Simulation summary

We ran rev-vdW-DF2 on the band of the skeletal bend at C bonded to Mo and O (mixed with the skeletal bend at Mo bonded to five C and O; the 2nd highest in wavenumber of 3 such; one mode per cell) at the reacting site after the step Mo(CO)6 → Mo(CO)5* + CO on hydroxylated monoclinic HfO2(-111) slab carrying 2.3 bridging and 2.3 terminal OH groups per square nanometer (1.3 nm² surface cell) (remark: such values missed their lab check in r2SCAN+rVV10; the product may have lower forms) and found that its harmonic frequency ω is 457 cm^-1. We ran DFT-r2SCAN on an O atom (bonded to 4 Ga; 3.46 Å from the defect) at an O vacancy holding two H (charge +2; as one H on metal and a hydroxyl; the missing O was bonded to 3 Ga; nearest metals Ga at 1.6 Å, Ga at 2.0 Å, Ga at 2.3 Å, Zn at 3.1 Å and Ga at 3.2 Å) in amorphous Ga-Zn-O with Ga:Zn = 2:1 (remark: such values missed their lab check; a learned potential made the glass) and found that its ¹⁷O quadrupolar coupling constant C_Q is 2.75 MHz and its asymmetry ηQ of the quadrupole coupling tensor is 0.46. When the reaction As-Se + H2O → As-OH + H-Se of one molecule with one As-Se bond in amorphous As2Se3 (at one 2.4 Å bond picked as typical, with the attacked As bonded to 3 Se, and the leaving Se to 1 Se and 1 As at an angle of 97° to the bond, with the molecule beside it, before it reacts) is calculated with r²SCAN+rVV10 (remark: a learned potential made the glass), the distance of the departing selenium atom from the attacked arsenic atom is 2.40 Å, the As–O distance (attacked atom to the molecule's O) is 5.87 Å, the r(O_mol···H_transferred) is 0.97 Å and the leaving Se–transferred H separation is 5.23 Å. When SiHCl3 adsorbed on bare α-quartz SiO2(0001), closed by siloxane bridges (coverage 0.70 per nm², intact) is calculated with ωB97M-V//r²SCAN+rVV10 (remark: not checked against measurements), the adsorption energy (negative if bound) is -0.37 eV. When elemental silicon (Si) [Fd-3m] ((111)[11-2] shear superimposed on a constant hydrostatic tensile stress of 2 GPa, other stress components relaxed, stress and strain relative to the hydrostatic state) is calculated with DFT-r2SCAN, the strain enthalpy ΔH at shear strain γ = 42% is 397.5 meV atom⁻¹ and the strain enthalpy ΔH at shear strain γ = 45.5% is 441.6 meV atom⁻¹. We ran HISS on the H interstitial near the interface between HfO2/SiO2 and Si0.75Ge0.25(001) strained to Si (0.7 Å into the amorphous SiO2 from interface 4, the lower (001) face of Si0.75Ge0.25 against SiO2, bonded to 1 O at charge +1, bonded to 1 Si at charge -1) (remark: one site in one model; one charge is only metastable; the defect moves or rebonds away from this site; its depth differs with its charge; the same calculation in HSE06 missed its lab check) and found that its defect transition level (+1/0) above EV of Si0.75Ge0.25 is 1.40 eV. We ran r²SCAN-D4//ωB97X-D3(BJ) on the dissociative attachment process e + WCl2Br3 → Br + WCl2Br2⁻ in the gas phase (remark: not checked against measurements) and found that its thermochemical reaction threshold ΔE(0 K) is 0.22 eV. We ran harmonic transition-state theory on optB88-vdW//rev-vdW-DF2 on the reaction CHCCHCHCC* → CCCHCHCC* + H* on Mo(111) (remark: the same calculation in rev-vdW-DF2 missed its lab check on barriers) and found that its decadic logarithm of the forward rate coefficient in s⁻¹ at 200 °C is 8.1, its decadic logarithm of the forward rate coefficient in s⁻¹ at 300 °C is 9.0, its decadic logarithm of the forward rate coefficient in s⁻¹ at 400 °C is 9.6 and its log10(k_rev/s⁻¹) at 300 °C, per site at unit coverages is 5.9. When an O atom (neighbours Ga at 1.86 Å (which has 4 O), Zn at 1.95 Å (4 O), In at 2.11 Å (5 O)) in amorphous InGaZnO4 of low density (5.24 g/cm³) (defect-free, quenched sample 1) is calculated with LAK ΔSCF on r²SCAN geometries (remark: not checked against measurements; a learned potential made the glass), the O 1s BE shift vs. mean O BE of the defect-free film is -0.13 eV. When the silylation channel of the gas-phase MoO2Br2 + Si2H6 reaction leading to MoO2(SiH3)Br + SiH3Br is calculated with r²SCAN-D4//ωB97X-D3(BJ) (remark: not checked against measurements; DFT didn't confirm the whole path; part of the path wasn't followed, so the barrier may be higher), the enthalpy of the singlet transition state relative to the separated reactants at 298 K is 133.7 kJ mol⁻¹. When B on Ga's site in β-Ga2O3 [C2/m] (tetrahedral Ga site, neutral, B relaxed off the site, 1e20 defects/cm³, averaged over directions) is calculated with PBEsol (partly with r²SCAN force constants) + T-matrix and Boltzmann transport (remark: the same calculation in r2SCAN missed its lab check; probably a little high, from the phonon mesh), the loss of lattice thermal conductivity (LTC) at room temperature is 15 % and the defect-induced thermal resistivity at room temperature is 11 m K/kW. When boron at the arsenic position (BAs) in zincblende gallium(III) arsenide [F-43m] (charge 0, atom: As with 4 Ga at 2.40 to 2.49 Å, 4.4 Å from the defect) is calculated with r²SCAN ΔSCF (remark: such values missed their lab check; one k-point can split like atoms by about 0.3 eV), the As 3d core-level shift relative to the perfect crystal is 0.20 eV, the initial-state contribution to the As 3d core-level shift relative to the perfect crystal is 0.23 eV and the screening contribution to the As 3d binding-energy shift with respect to the pristine crystal is -0.03 eV. We ran LAK on r²SCAN geometries on an O atom (bonded to 3 In; 3.46 Å from the defect) at an O vacancy holding two H (charge 0; as two H on metals; the missing O was bonded to 4 In; nearest metals In at 2.0 Å, In at 2.1 Å, In at 2.9 Å, In at 3.2 Å and In at 3.6 Å) in glassy In2O3 (remark: such values missed their lab check; a learned potential made the glass; the structure isn't a minimum in HSE06) and found that its ¹⁷O quadrupolar coupling constant C_Q is 3.95 MHz. We ran ωB97X-D3(BJ) on gaseous Ta(NtBu)(NMe2) (name: (tert-butylimido)(dimethylamido)tantalum) and found that its zero point energy (ZPE) is 5.694 eV. When RuF on B-precovered Ru(0001) (23.6 B/nm²) (supercell area of 1.02 nm²) is calculated with rev-vdW-DF2 (remark: the layer has a lower arrangement that the search missed; the search may have missed a lower arrangement of the layer), the shortest adsorbate-to-substrate Ru–B bond distance is 2.06 Å, the nearest-neighbor distance from adsorbate Ru to surface Ru is 2.62 Å, the shortest adsorbate-to-substrate F–B bond distance is 1.42 Å and the Ru-F bond length of the adsorbed species is 2.33 Å. When a surface Co atom (bonded to 9 Co, and to Si of the adsorbate; 0.1 Å below the adsorbate-free surface's top heavy atom) beside reacted Si2Cl6 (split into Cl3Si2 (on Co) and 3 × Cl (on Co)) on adsorbate-free Co (0001) facet (adsorbed at an areal density of 1.19/nm²) is calculated with r²SCAN+rVV10 (remark: other products may be lower), the lower end of the Co–Co bond-length range is 2.34 Å, the upper end of the Co–Co bond-length range is 2.51 Å and the Co–Si bond length to the adsorbate is 2.15 Å.